Simulation summary

| crystal | symmetry | system | functional | remark | result |
|---|---|---|---|---|---|
| Sn on Ga's site with added H near the interface of amorphous SiO2 on β-Ga2O3(-201) | - | 2.6 Å from interface 1 on the β-Ga2O3 side | HISS | one site in one model; its depth differs with its charge; not checked against measurements | Eb(H) at constant q = +1 (vs. free H atom, Eb > 0 means bound) 1.27 eV |
| HfO2 (polar orthorhombic Pca2₁) doped with Ag on 6.25% of the cation sublattice and charge-balanced by vacancies on 4.69% of O sites | - | fully relaxed, single Hf30Ag2O61 SQS | r²SCAN+rVV10 | - | density 10.197 g cm⁻³; effective polar phonon frequency ω_eff 287 1/cm |
| reaction Sc(cyclo[CCHCHCHCH])(Cp)* → Sc(Cp)* + cyclo[CCHCHCHCH]* on Sc/Si-terminated ScSi(010) (axes c < a < b) | - | - | rev-vdW-DF2 | this method puts whole depositions too far uphill | reaction energy at infinite separation of the adsorbed species 1.59 eV |
| As monovacancy near the interface of HfO2-capped, Ga-terminated GaAs(001) | - | 1.8 Å from interface 1 toward the GaAs bulk, top cation-terminated (001) GaAs/HfO2 boundary, bonds to 4 Ga | HSE | one site in one model; the defect moves or rebonds away from this site; includes a wider rearrangement of the stack; not converged with the cell's size; this method missed its lab check | U_eff = E(q+1) + E(q−1) − 2E(q) at q = -2 -1.17 eV; U_eff = E(q+1) + E(q−1) − 2E(q) at q = -3 1.72 eV |
| cubic Y2O3 | Ia-3 | pair made of Sc substituting for Y and the Y vacancy (Sc_{Y}–V_{Y}), at the energy minimum of the migration path | r²SCAN | a rival form or path lies close; not checked against measurements | lowest eigenvalue of the elastic dipole tensor in charge state -3, with the Fermi level at the VBM (positive for lattice expansion) 0.8 eV; intermediate principal component of the defect elastic dipole in charge state -3, Fermi energy at the valence-band maximum, positive for a defect that expands the host 2.7 eV; highest principal component of the elastic dipole tensor, P_max (charge state -3, Fermi level at the valence band maximum, positive for expansion of the host) 12.3 eV |
| amorphous In-Ga-Zn oxide (In:Ga:Zn = 1:2:1) | - | O atom (bonded to 1 In and 2 Ga; 3.41 Å from the defect) at interstitial H (charge -1; as H on metal; nearest metals Ga at 1.6 Å, Zn at 2.1 Å, In at 2.8 Å, Zn at 3.0 Å and Zn at 3.2 Å) | LAK on r²SCAN geometries | such values missed their lab check; a learned potential made the glass; usually not the lowest form at this charge | NQCC C_Q for ¹⁷O 5.43 MHz |
| α-Al2O3 | - | pair made of Hf substituting for Al and Y substituting for Al (Hf_{Al}–Y_{Al}), charge 0, spin 1/2, about C3 symmetry, nucleus: Al with 6 O at 1.82 to 1.99 Å, 2.9 Å from the atom with the most spin, mean of 3 alike | HSE | the isotropic part lacks core polarization | aluminum-27 A-tensor principal value closest to zero 6.02 MHz; aluminum-27 A-tensor principal value ranked second by magnitude 6.24 MHz; ²⁷Al principal hyperfine constant Aii (largest in magnitude) 7.44 MHz |
| one Cl atom on free-standing monolayer 1H-WSe2 with two Se vacancies, one in each face and as close as they can be | - | at the transition state for passing through | HSE06-D3(BJ) on r²SCAN+rVV10 geometries | bonds of the sheet break open | total magnetization 1 μ_B; largest antiparallel atomic moment, magnitude in the PAW sphere 0.25 μ_B; magnitude of the largest atomic moment in its PAW sphere 0.27 μ_B; calculated HOMO–LUMO gap at the Γ point in a periodic sheet of 79 atoms 0.64 eV |
| In–N bond breaking in In(OH)F(H2O)-NHIn(OH)2(H2O) (InN model cluster) by H2O2(aq) with its O–O bond retained | - | microsolvated by 3 extra waters, 1 mol/L etchant, metal binds the entering ligand first | ωB97M-V/SMD//B3LYP-D4 | this method missed its lab check; the metal has fewer neighbors than in many solids, so may react far more easily than its film; the metal may hold too few waters; ωB97M-V's barriers on metals are below measured ones; forms with a further bridge, which can be much lower, were left out | Gibbs free energy barrier at 25 °C (largest rise from the reactants or any preceding minimum, including off-path minima) 69.7 kJ mol⁻¹; base-10 logarithm of the per-bond Eyring rate in s⁻¹ at 25 °C and an etchant concentration of 1 mol L⁻¹ 0.6 |
| amorphous gallium zinc oxide with an atomic Ga:Zn ratio of 1:1 | - | O atom (bonded to 2 Ga and 1 Zn; 3.34 Å from the defect) at interstitial H (charge -1; as a hydroxyl; nearest metals Zn at 2.2 Å, Zn at 2.5 Å, Ga at 2.7 Å, Ga at 2.8 Å and Ga at 3.0 Å) | r²SCAN | not checked against measurements; a learned potential made the glass; metals trap two of the electrons; without the cell's charged background, about 0.2 eV higher per unit of positive charge; with the core hole its sign may differ | O 1s XPS binding energy shift (initial-state approximation) referenced to the mean of all O sites in the defect-free film -0.70 eV; initial-state O 1s core-level shift (CLS) from the same atom's binding energy in the pristine structure -0.37 eV |
| amorphous gallium zinc oxide with an atomic Ga:Zn ratio of 1:5 | - | O atom (bonded to 1 Ga and 2 Zn; 1.76 Å from the defect) at interstitial H (charge +1; as a hydroxyl; nearest metals Zn at 2.4 Å, Ga at 2.5 Å, Zn at 2.6 Å, Zn at 2.6 Å and Zn at 2.8 Å) | LAK on r²SCAN geometries | such values missed their lab check; a learned potential made the glass; includes a lasting rearrangement of the glass | NQCC C_Q for ¹⁷O 3.58 MHz |
| a-In–Ga–Zn–O with cation ratio In:Ga:Zn = 1:4:1 | - | O atom (neighbours Ga at 1.83 Å (which has 4 O), Ga at 1.87 Å (4 O), Ga at 2.02 Å (6 O); 3.39 Å from the defect) at an O vacancy (charge +2; the missing O was bonded to 1 In and 2 Ga; nearest metals Ga at 2.6 Å, In at 2.7 Å, Ga at 3.1 Å, Ga at 3.3 Å and Zn at 3.4 Å), 1 eV line broadening, absolute energy scale set by the measured peak of ZnO | r²SCAN with half a core hole | such values missed their lab check; a learned potential made the glass; includes a lasting rearrangement of the glass | oxygen K-edge XAS onset (0.25 Mb cross-section threshold) 533.06 eV; intensity-weighted mean energy of the O K-edge absorption (528–548 eV) 539.34 eV; photon energy of the 1st of 3 absorption maxima at the oxygen K edge 535.4 eV; position of the 2nd of 3 oxygen K-edge absorption peaks 539.5 eV; energy of the 3rd of 3 absorption maxima at the oxygen K edge 540.7 eV |
| 4H-SiC | P63mc | pair made of Al substituting for Si and B substituting for Si (Al_{Si}–B_{Si}), most favourable atomic arrangement for each defect charge | r²SCAN | not checked against measurements | V_rel (q = 0) -1.1 Å^3; strain derivative of the formation energy in charge state 0 under tensile biaxial strain in the (001) plane 45 meV/%; dE_f/dε for uniaxial stress ∥ [100] (ε > 0 in tension, q = 0, min. over orientations) -16 meV/%; maximum ∂E_form/∂ε over orientations, uniaxial tension along [100] with lateral relaxation, charge state 0 35 meV/% |
| the reaction Mo(NH2)(PF3)* → Mo(NH2)* + PF3* on Mo/N-terminated β-Mo2N(001) | - | - | rev-vdW-DF2 | this method missed its lab check; further bonds break past the saddle; the top lies below the separated reactants or products | barrier height from the adsorbed reactant to the transition state 0.28 eV |
| hydroxylated hexagonal La2O3(0001), with 10.0 OH per nm² | - | band of the symmetric La-O stretch of OH bonded to Hf and two La (mixed with the antisymmetric La-O stretch of O bonded to Hf and three La; skeletal bend at Hf bonded to two Cl and four O; one mode per cell) at the reacting site after the step O-HfCl3* + H2O → O-HfCl2(OH)* + HCl (earlier: HfCl4 binds at O-H and loses Cl as HCl), 1.2 nm² cell | GGA-PBEsol | not checked against measurements; one of several forms of this termination; the product may have lower forms; less sure, as it couples to atoms that were held; rough, from few k-points | sum of the two in-plane components of the infrared intensity per cell 63 km/mol |
| V_O in a-In-Ga-Zn-O (In:Ga:Zn = 3:2:1) | - | N = 174 atoms, sample 2 | HISS + transition-state theory with r²SCAN prefactors | a learned potential made the glass; not checked against measurements; corrected for the glass's own relaxation | common logarithm of the pre-exponential diffusion constant D₀ in cm² s⁻¹, charge state +2, 100 to 400 °C 0.0 |
| a single W adatom on Cu(111) with Bi in a quarter of its top layer | - | - | r²SCAN+rVV10 | the adatom is metastable, as it's lower once it enters or rearranges the surface; functionals disagree on its spin; the added element's arrangement is assumed | nearest-neighbor Cu distance at the lowest-energy site 2.50 Å; adsorption height at the most stable site, measured from the clean surface's topmost atom 0.93 Å; net atomic charge from Bader analysis at the most stable site 0.30 e; abs(ms) of the adatom from Hirshfeld partitioning, lowest-energy adsorption site 1.44 μ_B |
| aqueous oxidation of the Si-H bond of SiH2(SiH3)-H (a cluster model of silicon) by H2O2 with NH3 | - | 3 more explicit waters, c(etchant) = 1 mol/L, etchant preassembled, oxidation in multiple steps | DLPNO-CCSD(T)/CBS//B3LYP-D4 plus ωB97M-V/SMD solvation | this method missed its lab check; the change with temperature is unreliable | lg(k/s⁻¹) per bond from Eyring theory at 80 °C and c(preassociated etchant) = 1 mol/L -4.0 |
| the reaction AlH(hfac)* → Al(hfac)* + H* on Al/Cu-terminated η2-CuAl(001) (axes b < c < a) | - | hfac: hexafluoroacetylacetonate | RPBE//rev-vdW-DF2 | this method puts whole depositions too far uphill | reaction energy at infinite separation of the adsorbed species 0.54 eV |
| cubic GaP | - | Hg substituting for Ga (Hg_{Ga}), most favourable atomic arrangement for each defect charge | r²SCAN | not checked against measurements | charge-state -1 relaxation volume, Fermi level pinned to the valence band edge 8.3 Å^3; ΔV_rel (q = -1, EF = EC) 11.4 Å^3; dE_f/dε_∥ ((001) biaxial strain, tension positive, charge state -1, EF = E_VBM) -52 meV/%; strain derivative of the defect formation energy under uniaxial tension along [110], charge state -1, Fermi level at the VBM -26 meV/% |
| Pd impurity at the Σ5 (310)[001] symmetric tilt grain boundary in face-centered cubic Ir | - | area per solute atom of 0.94 nm² | r²SCAN | this method missed its lab check | impurity segregation energy from substitutional solution in bulk iridium, energetically most favourable site (negative if bound) -0.62 eV |
| MFM capacitor at V = 0 (film: Pca21 Hf0.5Zr0.5O2 (001), both electrodes: RuO2 (100) with O termination) | - | 8 cation planes thick, ordered alloy, rutile RuO2 strained to fit the film, abrupt single-domain model, polarization counted from cubic fluorite, with 1/2 H added for each outermost cation at its top interface, polarized away from the top interface, at the interface that the polarization points away from | r²SCAN+rVV10 | not checked against measurements; the film reconstructed here | O(film)–Ru(electrode) contacts per unit interface area 7.6 per nm²; shortest O(film)–Ru(electrode) distance 1.97 Å; mean contact distance d(O_film–Ru_electrode) 2.01 Å; Hf(film)–O(electrode) contacts per unit interface area 6.3 per nm²; shortest Hf(film)–O(electrode) distance 2.11 Å; mean contact distance d(Hf_film–O_electrode) 2.30 Å |
| rutile SnO2 | P42/mnm | Zn on Sn's site, charge +1, spin 3/2, about Cs symmetry, nucleus: Sn with 6 O at 2.03 to 2.07 Å, 4.71 Å from the atom with the most spin, mean of 2 alike | HSE | a lower, rearranged state exists; the isotropic part lacks core polarization | isotropic ¹¹⁹Sn hyperfine coupling constant A_iso 7.31 MHz; anisotropic ¹¹⁹Sn hyperfine coupling constant b (A∥ = a + 2b) 0.11 MHz |
| W | Pm-3n | vacancy-mediated migration of Pd, substitutional on the W site, paired with V_W | PBEsol on r²SCAN geometries | the same calculation in r2SCAN missed its lab check on differences between solutes | activation energy of diffusion with equilibrium vacancies 6.68 eV; activation energy of diffusion at a fixed vacancy concentration 2.93 eV |
| hydroxylated (101) face of α-cristobalite SiO2 with 4.9 OH nm⁻² present as single silanols | - | band of the O-H stretch of hydrogen-bonded OH bonded to Si (the higher in wavenumber of 2 such; one mode per cell) at the reacting site after the step Hf-O-H* + AlMe3 → Hf-O-AlMe2* + CH4 (earlier: HfCl4 binds at O-H and loses Cl as HCl, then H2O replaces the grafted group's Cl with OH, releasing HCl (three times)), A_cell = 1.6 nm² | r²SCAN+rVV10 | not checked against measurements; the product may have lower forms | absolute IR intensity A per cell (E-field perpendicular to the surface) 140 km/mol |
| Al3Pt2 | P-3m1 | unsupported (0001) film with a thickness of 1.04 nm, made, 10 atomic layers thick, terminated on each side by Al 0.97 Å above the next Pt plane before relaxation, current in the [11-20] direction at 300 K | RPBE on rescaled r²SCAN geometries | not checked against measurements | ballistic conductance per unit width 6.10 G₀/nm; Sharvin conductance per unit cross section GSh/A 0.449 ×10¹⁵ S/m²; conductance per unit cross section relative to bulk in the ballistic limit 0.949; ratio of electrical conductivity to that of the bulk for a common constant relaxation time 0.931 |
| bare (001) surface of monoclinic HfO2 | - | F atom (in F4Mo; bonded to Mo, and to Hf of the surface) of reacted MoF6 (split into F4Mo (on Hf and O) and 2 × F (on Hf)), 0.95 nm⁻² coverage | HSE06 ΔSCF on r²SCAN+rVV10 geometries | its lab check passed, but had no case like this; the surface is metastable, as it has a lower form; other products may be lower | EB(F 1s) (adsorbate-free surface E_vac = 0, calibrated to one experimental line) 691.42 eV |
| aqueous oxidation of the Si-Si bond of SiH-Si at a corner of a ten-atom cage cut from silicon and capped with H, as on a (111) face (a cluster model of silicon) by peracetic acid with HF | - | 3 more explicit waters, c(etchant) = 1 mol/L, etchant preassembled, oxidation in multiple steps | ωB97M-V/SMD//B3LYP-D4 | this method missed its lab check | Gibbs free energy barrier at 25 °C (largest rise from the reactants or any preceding minimum) 117.5 kJ mol⁻¹; lg(k/s⁻¹) per bond from Eyring theory at 25 °C and c(preassociated etchant) = 1 mol/L -7.8 |
| bare β-Ga2O3(010) | - | ordered monolayer of the amine C18H39N (R-NH2 → RNH2*, R = octadecyl), 2.91 molecules/nm², 2 per cell | rev-vdW-DF2 | includes a rearrangement of the surface | number of gauche defects in the tails 0 per cell; average number of bonds formed with the substrate 1 per molecule; average N–Ga bond length (molecule–surface) 2.04 Å |
| surface reaction cyclo[C(CHC)CH(O)CHCCH](a) → CHCCHCH(O)CCHC(a) on the Rh(100) facet | - | - | rev-vdW-DF2 | not checked against measurements | reaction energy at infinite separation of the adsorbed species -0.47 eV |
| tetragonal (P42/nmc) Hf0.5Zr0.5O2 | - | clamped to the polar phase's (101) plane at +2% biaxial strain, in its own lowest orientation, one quasi-random Hf16Zr16O64 cell | GGA-PBEsol | the same calculation in r2SCAN+rVV10 missed its lab check; the tetragonal cell is distorted, and is tetragonal only on average | relative energy (polar Pca2_1 film = 0) 33.1 meV per formula unit |
| a-In–Ga–Zn–O with cation ratio In:Ga:Zn = 4:1:1 | - | O atom (bonded to 3 In at 2.08 to 2.13 Å), defect-free, melt-quenched sample 6 | LAK on r²SCAN geometries | such values missed their lab check; a learned potential made the glass | NQCC C_Q for ¹⁷O 4.46 MHz |